According to WC, Cd3 Mg1 Se1 Te3 (No. 38) (remark: doubtful: it includes the strain energy of another functional's geometry) has a formation energy from the elements of -0.5 eV per atom. According to PBEsol, C4 Ge1 Si3 Ta2 (No. 119) (under biaxial strain of -4.5% in the (110) plane) has a volume of 13 Å³ per atom. According to LDA, ordered SrS₀.₅Se₀.₅ (No. 160) has a calculated direct gap Eg,dir of 2.549 eV. According to LDA, Cd1 Cu2 S1 Si1 Te3 (No. 8) has a volume of 25 Å³ per atom. According to PBEsol, Cd3 Hg2 S4 Se1 (No. 160) has a volume of 26 Å³ per atom. At the MACE-MPA-0 (machine-learned potential) level, Cu2 Se5 Sr2 Zr1 (No. 12) shows a volume of 24 Å³ per atom. At the r2SCAN level, RbPbTlBr6 (P312) (+1.5% biaxial strain in the (11-20) plane) (remark: without LO-TO splitting) shows an ω_max(Γ) of 146 cm⁻¹. According to HSE06, C1 Hf1 Nb1 Sn1 (No. 187) has an electronic density of states near the Fermi level (within about 0.2 eV) of 0.475 states/eV per atom.